We ran DFT (LDA) on the (100) surface of MgAg2SiS4 (I-42m) (11.0 Å film) and found that its CBM depth below vacuum is 4.73 eV.